Calculations on Mg2Cr3VS8 (#166) (at 600 kelvin) with r2SCAN yield a lattice thermal conductivity of 3.3 W/(m K), an isotopically pure κph of 3.3 W/(m K), a κL at 100 nm grain size of 2.2 W/(m K), a lattice thermal diffusivity of 1.6 mm²/s, a volumetric heat capacity at constant volume of 2.11 MJ/(m³ K) and a Cv-weighted anharmonic phonon linewidth as % of frequency of 2.8.
Experimentally, AgSbS2 (phase not stated) has a thermal conductivity of 0.5 W/(m K) (298 K). Calculations on α-AgSbS2 (#15) (at 300 kelvin) with r2SCAN yield a lattice thermal conductivity (κl) along [100] of 0.81 W/(m K), a κ_lat (b axis) of 0.59 W/(m K) and a c-axis lattice thermal conductivity of 0.76 W/(m K).
Calculations on CoSb2-type IrN2 (at 300 kelvin) with r2SCAN yield a lattice thermal conductivity (κl) along [100] of 120 W/(m K), a κ_lat (b axis) of 160 W/(m K) and a c-axis lattice thermal conductivity of 130 W/(m K).
With r2SCAN+rVV10, we obtain for BaGaAlSe4 (P4/nbm) (at 300 K) a lattice thermal conductivity (κl) along [100] of 1.8 W/(m K), a κ_lat (b axis) of 1.8 W/(m K) and a c-axis lattice thermal conductivity of 4.7 W/(m K).